Task: estimate the rev-vdW-DF2//r²SCAN+rVV10 result for the reaction O-H* + HfCl4 → O-HfCl3* + HCl at a full inhibitor layer of methanesulfonic acid (bound by MeSO3H + OH* → CH3SO3* + H2O; 3.4 per nm²), less one molecule per cell, on amorphous SiO2 with 4.1 OH per nm² (1.45 nm² cell) (remark: not checked against measurements; one patch of a glass that a learned potential made; the slab has a lower form).
Answer: transition-state energy (relative to the separated reactants) -0.11 eV, activation barrier (from the adsorbed state) 0.79 eV, shift of the transition-state energy by the inhibitor (inhibited less uninhibited surface, each at its best site) 0.36 eV, reaction energy (from the separated reactants to the adsorbed products) -0.28 eV and reaction energy (from the separated reactants to the separated products) -0.28 eV